Cr on In's site in bixbyite In2O3 (space group Ia-3) (charge +1, spin 1, on the In site with 6 O at a mean 2.19 Å, about C2 symmetry, nucleus: In with 6 O at 2.12 to 2.32 Å, 3.82 Å from the atom with the most spin, mean of 2 alike) was studied in r2SCAN on HSE06 geometries (remark: the isotropic part lacks core polarization), where its A_iso(¹¹⁵In) equals 17.1 MHz and its anisotropic ¹¹⁵In hyperfine interaction constant b (A∥ = a + 2b) equals 0.68 MHz.